Calculated properties

crystal & space group & case & theory & remark & result \\
\hline
Ta6OsRu & C2/m & - & r²SCAN & - & average volume per atom 16.7 Å³ per atom \\
Mn4TiZr & P-3m1, no. 164 & (10-10) slab, thickness t = 8.3 Å & HSE & - & DOS within ~0.2 eV of EF 0.628 states/eV per atom \\
GaIrYLa & Amm2, no. 38 & (010) slab, thickness t = 10.4 Å & BLYP & doubtful: it includes the strain energy of another functional's geometry & surface energy 0.85 J m⁻² \\
TaNb2Ge6 & C222 & - & r²SCAN & - & DOS within ~0.4 eV of EF 0.319 states/eV per atom; isotropic shear modulus μ (Hill approximation) 117.3 GPa; Young's modulus (Voigt–Reuss–Hill average) 282.2 GPa; Poisson's ratio (Voigt–Reuss–Hill average) 0.203; polycrystalline P-wave velocity 5.851 km s⁻¹; vt (polycrystal) 3.574 km s⁻¹ \\
Al8CuTi3 & Imm2, no. 44 & V_Al^{×} center (site 7 of 8), supercell size: 24 atoms & GGA-PBEsol & - & DOS within ~0.4 eV of EF 0.518 states/eV per atom \\
In2ZnS4 & P-42m, no. 111 & - & PET-OMat-S (machine-learned potential) & - & isotropic shear modulus μ (Hill approximation) 21.95 GPa; Young's modulus (Voigt–Reuss–Hill average) 55.82 GPa; elastic constant C11 59.99 GPa; elastic constant C12 31.81 GPa; elastic constant C13 32.39 GPa; elastic constant C33 53.81 GPa \\
AuKC2 & P4/mmm, no. 123 & (110) slab, thickness t = 9.0 Å & TPSS & - & electron affinity 2.70 eV \\
wurtzite GaP & - & Nb_Ga center, 1 in every 18 substituted & r²SCAN & - & net μ_spin per cell 1.998 μ_B; maximum local spin moment 1.242 μ_B \\